First-principles data

Q: What does DFT (r2SCAN) give for TaNb<sub>2</sub>N<sub>3</sub> (#187)?
A: The density is 10.44 g/cm³, the energy above competing phases is 14 meV/atom, the cohesive energy is 7.20 eV/atom and the states at Fermi level is 0.05 per eV per atom.

Q: What does DFT (r2SCAN) give for La<sub>2</sub>WO<sub>6</sub> (#19)?
A: The density is 6.92 g/cm³, the energy above competing phases is -41 meV/atom and the cohesive energy is 6.93 eV/atom.

Q: What does DFT (r2SCAN) give for IrSi (P21/c)?
A: The density is 12.96 g/cm³, the energy above competing phases is 93 meV/atom, the cohesive energy is 6.52 eV/atom and the states at Fermi level is 0.09 per eV per atom.
In the lab, IrSi (Pnma) shows a density of 13.1 g/cm³.

Q: What does r²SCAN+U+rVV10 give for CuGa<sub>2</sub>O<sub>4</sub> (#11)?
A: The density is 6.12 g/cm³ and the energy above competing phases is 16 meV/atom.
In the lab, CuGa2O4 (spinel, Fd-3m) shows a density of 6.17 g/cm³ (X-ray density).

Q: What does DFT (r2SCAN) give for Pt<sub>3</sub>AgSn<sub>4</sub> (#164)?
A: The density is 11.56 g/cm³, the energy above competing phases is 47 meV/atom, the cohesive energy is 4.54 eV/atom and the states at Fermi level is 0.41 per eV per atom.

Task: estimate the DFT (r2SCAN) result for Ir4Si3Sb (P21/c).
Answer: density 13.15 g/cm³, cohesive energy 6.23 eV/atom and states at Fermi level 0.23 per eV per atom

Task: estimate the DFT (r2SCAN) result for PtIn (#12).
Answer: density 13.23 g/cm³, energy above competing phases 43 meV/atom, cohesive energy 4.62 eV/atom and states at Fermi level 0.31 per eV per atom

Task: estimate the DFT (r2SCAN) result for YMgAlGeO<sub>6</sub> (#73).
Answer: density 4.67 g/cm³, energy above competing phases 39 meV/atom and cohesive energy 6.01 eV/atom

Task: estimate the r²SCAN+rVV10 result for GaGeTe (R-3m).
Answer: density 5.40 g/cm³, energy above competing phases -3 meV/atom and cohesive energy 3.48 eV/atom
In experiments on it, the density is 5.3 g/cm³ (rhombohedral, directly measured, below X-ray density).

Q: What does DFT (r2SCAN) give for gamma′-Pt<sub>3</sub>Al?
A: The density is 17.29 g/cm³, the energy above competing phases is 18 meV/atom, the cohesive energy is 5.86 eV/atom and the states at Fermi level is 0.69 per eV per atom.
In experiments on Pt3Al (phase not stated), the density is 17.453 g/cm³ (X-ray).

Task: estimate the DFT (r2SCAN) result for Th<sub>4</sub>CN<sub>3</sub> (#166).
Answer: density 11.43 g/cm³, energy above competing phases 9 meV/atom, cohesive energy 7.13 eV/atom and states at Fermi level 0.39 per eV per atom

Task: estimate the r²SCAN+rVV10 result for AgCuZrTe3 (C2/m).
Answer: density 6.73 g/cm³, energy above competing phases -6 meV/atom and cohesive energy 4.05 eV/atom

Task: estimate the DFT (r2SCAN) result for Ca3Hf5Zr2N10 (R-3m).
Answer: density 8.88 g/cm³, energy above competing phases -12 meV/atom, cohesive energy 6.76 eV/atom and states at Fermi level 0.08 per eV per atom

Q: What does r²SCAN+U give for Ni<sub>13</sub>OsO<sub>14</sub> (#148)?
A: The density is 7.51 g/cm³ and the energy above competing phases is 146 meV/atom.

Q: What does DFT (r2SCAN) give for Heusler Co<sub>2</sub>TaAl?
A: The density is 10.45 g/cm³, the energy above competing phases is -103 meV/atom, the cohesive energy is 5.73 eV/atom and the states at Fermi level is 0.19 per eV per atom.

Q: What does HSE06+D3 give for CsAl<sub>3</sub>Sb<sub>2</sub>Te<sub>2</sub> (#160)?
A: The density is 4.54 g/cm³ and the energy above competing phases is 239 meV/atom.

Task: estimate the DFT (r2SCAN) result for Zr18SnAs9Te17 (P3m1).
Answer: density 6.21 g/cm³, energy above competing phases 38 meV/atom, cohesive energy 4.91 eV/atom and states at Fermi level 0.39 per eV per atom

Task: estimate the DFT (r2SCAN) result for Ca<sub>8</sub>As<sub>2</sub>S<sub>5</sub> (#36).
Answer: density 2.79 g/cm³, energy above competing phases 36 meV/atom and cohesive energy 4.54 eV/atom

Q: What does DFT (r2SCAN) give for AgNiF<sub>3</sub> (#63)?
A: The density is 6.18 g/cm³, the energy above competing phases is 6 meV/atom and the cohesive energy is 3.84 eV/atom.

Task: estimate the DFT (r2SCAN) result for Pd8B (Fm-3m).
Answer: density 11.12 g/cm³, cohesive energy 4.45 eV/atom and states at Fermi level 0.851 per eV per atom

Task: estimate the DFT (r2SCAN) result for Mn<sub>2</sub>Sb (#63).
Answer: density 6.78 g/cm³, energy above competing phases 124 meV/atom, cohesive energy 3.04 eV/atom and states at Fermi level 0.68 per eV per atom
As measured, Mn2Sb (P4/nmm) has a density of 7 g/cm³.

Task: estimate the DFT (r2SCAN) result for FePt<sub>2</sub>Hg (#123).
Answer: density 16.83 g/cm³, energy above competing phases 65 meV/atom, cohesive energy 4.32 eV/atom and states at Fermi level 0.36 per eV per atom

Task: estimate the DFT (r2SCAN) result for Ti<sub>2</sub>VB<sub>8</sub> (#12).
Answer: density 4.40 g/cm³, energy above competing phases 67 meV/atom, cohesive energy 6.53 eV/atom and states at Fermi level 0.30 per eV per atom

Task: estimate the DFT (r2SCAN) result for LaTi<sub>3</sub>VN<sub>5</sub> (#59) (spin-paired calculation).
Answer: density 6.17 g/cm³, cohesive energy 6.32 eV/atom and states at Fermi level 0.416 per eV per atom

Q: What does DFT (r2SCAN) give for Zr<sub>2</sub>OsAl<sub>3</sub> (#194)?
A: The density is 7.35 g/cm³, the energy above competing phases is -57 meV/atom, the cohesive energy is 5.72 eV/atom and the states at Fermi level is 0.55 per eV per atom.

Task: estimate the DFT (r2SCAN) result for Ca3Ge2 (R-3).
Answer: density 3.16 g/cm³, energy above competing phases 57 meV/atom and cohesive energy 3.48 eV/atom

Task: estimate the DFT (r2SCAN) result for SrInVO5 (C2/c).
Answer: density 4.85 g/cm³, energy above competing phases 35 meV/atom and cohesive energy 5.51 eV/atom

Task: estimate the r²SCAN+rVV10 result for K<sub>17</sub>Mg<sub>9</sub>CdOF<sub>35</sub> (#107).
Answer: density 3.08 g/cm³ and cohesive energy 4.42 eV/atom

Q: What does optB86b-vdW give for Ga<sub>3</sub>Te<sub>2</sub>S (#63)?
A: The density is 4.93 g/cm³ and the energy above competing phases is 18 meV/atom.

Task: estimate the DFT (r2SCAN) result for Mn<sub>2</sub>FeN<sub>3</sub> (#15).
Answer: density 5.44 g/cm³, energy above competing phases 34 meV/atom and cohesive energy 4.66 eV/atom

Q: What does DFT (r2SCAN) give for Zn<sub>3</sub>BeS<sub>4</sub> (#160)?
A: The density is 3.78 g/cm³, the energy above competing phases is 37 meV/atom and the cohesive energy is 3.51 eV/atom.

Task: estimate the DFT (r2SCAN) result for Ag<sub>2</sub>ZnSiTe<sub>4</sub> (#82).
Answer: density 5.69 g/cm³, energy above competing phases -7 meV/atom and cohesive energy 2.85 eV/atom